DFT results

| formula | space group | system | method | remark | result | lab value |
|---|---|---|---|---|---|---|
| GaSc₂Al₃N₆ | Amm2 | - | PBEsol | - | orientationally averaged effective hole mass (harmonic average) 0.456 m0 | - |
| ZrSiC₂ | P6₃mc | -3% (0001) biaxial strain, out-of-plane dimension fixed | GLLB-SC | - | orientationally averaged effective hole mass (harmonic average) 0.659 m0 | - |
| ordered MgS₀.₅Se₀.₅ | P4/mmm | +1.5% [110] uniaxial strain, lateral dimensions fixed | PBEsol | - | orientationally averaged effective hole mass (harmonic average) 0.396 m0; E_strain 1.686 meV/atom; uniaxial tensile stress (negative in compression) 1.904 GPa | - |
| InGa3P4 | R3m | - | PBEsol | - | orientationally averaged effective hole mass (harmonic average) 0.224 m0 | - |
| 21R-silicon carbide | - | (0001) in-plane biaxial strain of -0.8% | vdW-DF-C09 | - | orientationally averaged effective hole mass (harmonic average) 0.734 m0 | unstrained SiC (phase not stated): hole mass = 1 m_e (mean value) |
| NbVO5 | Cm | +1.6% biaxial strain in the (001) plane, other dimensions held | rSCAN | - | orientationally averaged effective hole mass (harmonic average) 2.147 m0 | - |
| AlBN₂ | R3m | (0001) in-plane biaxial strain of +1% | TPSS | doubtful | orientationally averaged effective hole mass (harmonic average) 0.642 m0 | - |
| ordered Ba₀.₅Sr₀.₅O | R-3m | (0001) in-plane biaxial strain of -1.5% | PBEsol+D3(BJ) | - | orientationally averaged effective hole mass (harmonic average) 1.281 m0; E_strain 4.007 meV/atom; mean in-plane stress σ_∥ (positive = tensile) -2.392 GPa | - |
| CsKPb₂I₆ | P4/mmm | - | LDA | - | orientationally averaged effective hole mass (harmonic average) 0.112 m0 | - |
| cubic perovskite barium titanate | - | 6 GPa | LDA | doubtful | orientationally averaged effective hole mass (harmonic average) 1.064 m0 | - |
| TiO2 | Fm-3m | on the lattice of ZrO2 | SCAN | - | orientationally averaged effective hole mass (harmonic average) 0.585 m0 | unstrained TiO2 (anatase, I41/amd): hole mass = 0.8 m_e |
| B₄AlSbAs₄ | Cm | [010], [001] shear strain component = +4.5% | PBE | - | orientationally averaged effective hole mass (harmonic average) 0.246 m0; E_strain 10.44 meV/atom; shearing stress (τ) 4.479 GPa | - |
| K₄PtPdF₁₂ | R-3m | - | PBE | doubtful | orientationally averaged effective hole mass (harmonic average) 9.335 m0 | - |
| ScNbCl8 | P2 | - | LDA | doubtful | orientationally averaged effective hole mass (harmonic average) 2.045 m0 | - |
| Sr2TiHfO6 | P4/mmm | - | PBE | doubtful | orientationally averaged effective hole mass (harmonic average) 1.374 m0 | - |
| In4SeS3 | P-3m1 | - | r2SCAN+D3(BJ) | - | orientationally averaged effective hole mass (harmonic average) 0.321 m0 | - |